Computed values

Bi₂AsS₂ (C2/m), neutral S vacancy (V_{S}), 4i, frac. coords. 0.33 0 0.42, μ_S at the S-rich limit / r2SCAN+rVV10 / unrelaxed formation energy: 2.02 eV / change of net moment: 0.0 μB
BaCuSeF (P4/nmm), antisite Cu on the Ba sublattice (Cu_{Ba}) / HSE06 (remark: further charges may be stable) / transition level above valence band (0/-1): 0.10 eV / transition level below conduction band (0/-1): 2.45 eV / transition level above valence band (-1/-3): 1.95 eV / transition level below conduction band (-1/-3): 0.60 eV
copper manganese gallium sulfide Cu₂MnGaS₄ (I4̄2m), (110) slab, terminated by MnGaS₂ over Cu₂S₂ and, on the other side, terminated by Cu₂S₂ over MnGaS₂ / r2SCAN / mean surface energy: 0.58 J/m² / mean tensile surface stress averaged over directions: 0.2 N/m
RbNiCl3 (P63/mmc), (10-10) surface, ending in Rb over Cl / r2SCAN+U / tensile surface stress averaged over directions: 0.1 N/m
η-AuSn4 (Ccce), dilute Sb solute / r2SCAN (remark: it replaces Sn) / heat of solution at saturation: 0.21 eV / change of volume: 2.3 Å³ per solute atom
GaRuSbO₆ (P4₂nm), (100) slab, terminated by O (out of 3 O) over 2 O (out of 3 O) and GaRuSb, from the bulk band edges / HSE06 / electron affinity: 4.78 eV
gadolinium yttrium oxide Gd₅Y₃O₁₂ (I2₁2₁2₁), (011) slab, terminated by GdO₃ over GdY, GdO₃ and O, from the bulk band edges / HSE06 / ionization energy: 5.57 eV
IGZO (R3m), Sc replacing Zn (Sc_{Zn}) / HSE06 (remark: further charges may be stable) / transition level above valence band (+1/0): 3.00 eV / transition level below conduction band (+1/0): 0.03 eV
1T-lithium vanadium disulfide, (101̄1) slab, terminated by Li over S and, on the other side, terminated by S over V / r2SCAN / mean surface energy: 0.70 J/m² / mean tensile surface stress averaged over directions: 0.3 N/m
RhSbSe (P2₁3), As replacing Se (As_{Se}) / r2SCAN with HSE06 band edges / transition level above valence band (0/-1): 0.01 eV / transition level below conduction band (0/-1): 1.18 eV
Ca-Mg-Zn compound Ca₅MgZn₂ (I4/mcm), (101) slab, terminated by half a layer of Ca over Ca and Zn / r2SCAN / work function: 2.73 eV
α-quartz silicon(IV) oxide (P3₂21), B-Mg pair (B_{Si}–Mg_{Si}) / PBE0 / transition level above valence band (0/-1): 3.66 eV / transition level above valence band (-1/-2): 3.80 eV